First-principles data

H-terminated Si(111) (one H per surface Si atom), etch step (*Si)3Si(NH2) + HCl(g) → (*Si)2SiCl(NH2) + *SiH (HCl breaking the Si-Si back bond), simulation box with 1.15 nm² in-plane area
functional: transition-state theory on HSE06-D3(BJ)//r²SCAN+rVV10 with a ωB97M-V cluster correction
remark: r2SCAN+rVV10 missed its lab check on barriers; a lower path may exist
log10 of the rate of crossing the barrier in s⁻¹ (from the gas at 1 Torr, per free site, 25 °C): -23.0
log10 of the rate of crossing the barrier in s⁻¹ (from the gas at 1 Torr, per free site, 250 °C): -12.1
log10 of the rate of crossing the barrier in s⁻¹ (from the gas at 1 Torr, per free site, 600 °C): -6.2
log10 of the rate constant of crossing the barrier in s⁻¹ (from the adsorbed state, 25 °C): -16.5
log10 of the rate constant of crossing the barrier in s⁻¹ (from the adsorbed state, 250 °C): -4.0

α-cristobalite SiO₂(101) at a single-silanol coverage of 4.9 groups/nm², etch step (*CH2)SiF2(CH3) + HCl(g) → *CH3 + SiClF2(CH3)(g) (HCl breaking the last Si-C back bond), simulation box with 1.63 nm² in-plane area
functional: transition-state theory on HSE06-D3(BJ)//r²SCAN+rVV10
remark: r2SCAN+rVV10 missed its lab check on barriers
log10 of the rate of crossing the barrier in s⁻¹ (from the gas at 1 Torr, per free site, 25 °C): -22.4
log10 of the rate of crossing the barrier in s⁻¹ (from the gas at 1 Torr, per free site, 250 °C): -11.7
log10 of the rate of crossing the barrier in s⁻¹ (from the gas at 1 Torr, per free site, 600 °C): -6.0
log10 of the rate constant of crossing the barrier in s⁻¹ (from the adsorbed state, 25 °C): -19.7
log10 of the rate constant of crossing the barrier in s⁻¹ (from the adsorbed state, 250 °C): -6.0
log10 of the rate constant of crossing the barrier in s⁻¹ (from the adsorbed state, 600 °C): 1.2